DFT results

Compound & Space group & Case & Functional & V/N [Å³ per atom] \\
\hline
In2GaSb3 & P3m1 & - & PET-MAD-S 1.6+D3(BJ) (machine-learned potential) & 32.4 \\
Y3Au2In & P4/mmm & -2% biaxial strain in the (100) plane & r2SCAN+SOC & 23.7 \\
antiperovskite Sr3SnO & Pm-3m & -0.8% uniaxial strain along [001] & HSE12 & 27.0 \\
Sr2Mg2SiGe & Pmc21 & - & WC & 25.2 \\
Zn2Y2Cu2As3P & Cm & +2% biaxial strain in the (001) plane & r2SCANh+SOC & 19.4 \\
Pt5AlP & P4/mmm & - & r2SCAN & 14.9 \\
InB4P5 & Imm2 & - & HSE06 & 13.7 \\
Ba2BiO6 & Fm-3m & - & PBEsol & 15.8 \\
HfPdCuIn & F-43m & - & HSE03 & 17.0 \\
CdZn5Se6 & R3m & - & vdW-DF2 & 26.7 \\
Cs2SrCdCl6 & Fm-3m & -1.6% biaxial strain in the (110) plane & mBEEF & 32.9 \\
LaRhP & P63/mmc & - & WC & 20.1 \\